Crystal	Case	Functional	Remark	Result
free-standing (010) slab of polar orthorhombic (Pca21) ZrO2 with 2 cation layers	polar c axis, coverage of 2 H2O per 27 Å² on each face	HSE06 on r2SCAN+rVV10 geometries	the same calculation in r2SCAN+rVV10 missed its lab check; rough, as the bare film leaves this phase	adsorption energy per H2O relative to the bare film (negative if favorable) -0.991 eV
free-standing (001) slab of polar orthorhombic (Pca21) Hf0.5Zr0.5O2 with 6 cation layers	polar c axis, alternating Hf and Zr planes, 1 NH3 adsorbed on each surface per 26 Å² cell, surfaces labeled by the as-cut polarization	r2SCAN+rVV10	not checked against measurements; the film left that phase as it relaxed, and what it became depends on the search; rough, as the bare film leaves this phase	adsorption energy per NH3 relative to the bare film (negative if favorable) -1.335 eV